Simulation summary

OV6 (P-31m) by vdW-DF-cx -> V/N 12 Å^3/atom
CaMn2As2 (P4/nmm) by DFT-PBEsol (remark: not the ground state) -> V/N 18 Å^3/atom
Cu3NbTi3 (R3m) by DFT-PBEsol -> V/N 15 Å^3/atom
Ge7HfN8O4 (Imm2) by DFT-PBEsol -> V/N 14 Å^3/atom